First-principles data

Within r²SCAN, interstitial hydrogen in amorphous indium scandium oxide (In:Sc = 5:1) (remark: a learned potential made the glass; not checked against measurements; the RPA puts such levels lower in energy) is found to have a standard deviation of ε(+1/-1) across sites (hydride only for q = -1) of 0.15 eV. Cl on O's site in amorphous Ga-Zn oxide (Ga:Zn = 1:2) was studied in HISS (remark: a learned potential made the glass; not checked against measurements; some of its traps are shallow in r2SCAN, and may ionise in a larger cell), where its standard deviation of the (+1/-1) charge transition level over sites equals 0.29 eV.